Sc7CoBr12 in R-3, Se substituting for Br (site 1 of 2), 4.17% Se
functional: BEEF-vdW
net spin moment of the cell: 0.999 μB
largest spin moment on one atom: 0.127 μB

Mg1 O5 V2 in #63, Cd substituting for vanadium, 25% Cd
functional: PBEsol
net spin moment of the cell: 1 μB
largest spin moment on one atom: 0.475 μB